Simulation summary

With r²SCAN, we obtain for an O atom (bonded to 2 In and 1 Ga; 2.84 Å from the defect) at interstitial H (charge -1; as H on metal; nearest metals In at 1.9 Å, In at 2.0 Å, In at 3.6 Å, In at 3.7 Å and In at 3.7 Å) in low-density amorphous InGaZnO4 (5.53 g/cm³) (remark: not checked against measurements; a learned potential made the glass; usually not the lowest form at this charge; without the cell's charged background, about 0.2 eV higher per unit of positive charge; with the core hole its sign may differ) an initial-state oxygen 1s core-electron binding energy minus its mean value in the film without defects of -0.15 eV and an initial-state chemical shift of the O 1s XPS binding energy from the same atom's defect-free value of -0.24 eV.